Calculated properties

At the HISS level, an O vacancy near the interface of Al2O3 on In0.5Ga0.5As(110) (0.8 Å into the amorphous Al2O3 from interface 2, the lower (110) face of In0.5Ga0.5As against Al2O3, at a site bonded to 2 Al + 1 Ga) (remark: one site in one model; one charge is only metastable; includes a wider rearrangement of the stack; not converged with the cell's size; the same calculation in HSE06 missed its lab check) shows a -1/-2 trap level above the In₀.₅Ga₀.₅As valence band edge of 1.32 eV.